Compound & Space group & Method & Result \\
\hline
SrY2Rh9(01-12) surface & R-3m & DFT-r2SCAN & γ_surf 1.87 J m-2 \\
HgInAsSe & R3m & the study of doping limits (r²SCAN+rVV10, against HSE06's band edges) & p-type doping limit above the VBM 0.77 eV \\